First-principles data

formula; symmetry; observed; functional; result
Ta2NbCl7; C2/m; -; r2SCAN+rVV10; V/N 22.1 Å³ per atom
LuOCl; R-3m; -; G0W0 with spin-orbit coupling; calculated energy band gap 6.90 eV
Zr2Al; I4/mcm; Zr2Al (phase not stated): band gap 0 eV (metallic, no gap); DFT-r2SCAN; calculated energy band gap 0.00 eV
SiB2O5; I-4; -; DFT-PBE; "density ρ 1.07 g/cm^3; energy relative to the most stable decomposition products 23 meV per atom; crystal binding energy relative to isolated atoms 6.59 eV per atom"
Rb3Co2O5; Cmc21; -; r2SCAN+U; enthalpy of formation -1.38 eV per atom
K3Co4O8; P-4; -; r2SCAN+U; enthalpy of formation -1.30 eV per atom
Hf2GeO6; C2/c; -; DFT-PBE; enthalpy of formation -2.77 eV per atom
YCo3Si2; P6/mmm; -; DFT-PBE; "density ρ 6.52 g/cm^3; energy relative to the most stable decomposition products 13 meV per atom; crystal binding energy relative to isolated atoms 5.43 eV per atom; DOS(EF) 0.43 per eV per atom"
Lu2Au2Al; P4/mbm; -; DFT-r2SCAN; V/N 21.3 Å³ per atom
Be3Al2P4; I-42m; -; DFT-r2SCAN; enthalpy of formation -0.45 eV per atom
rutile VO2; P42/mnm; formation enthalpy -713 kJ/mol (tetragonal); r2SCAN+U; enthalpy of formation -2.46 eV per atom
Cs2KYF6; Fm-3m; -; r2SCAN0; net magnetization 0.00 Bohr magnetons per atom